Calculated properties

According to r2SCAN, MgSiO2(OH)2 (Pm, monoclinic) has an ε_elec from r2SCAN of 3.00.
According to r2SCAN, Tl2HgSnS4 (I-42m, tetragonal) has an ε_elec from r2SCAN of 7.62.
At the r2SCAN level, wurtzite magnesium selenide (P63mc, hexagonal) shows an ε_elec from r2SCAN of 4.24. Measurements on MgSe (rock-salt, Fm-3m) find an electronic permittivity of 5.95.
At the r2SCAN level, LaSeBr (P4/nmm, tetragonal) shows an ε_elec from r2SCAN of 5.41.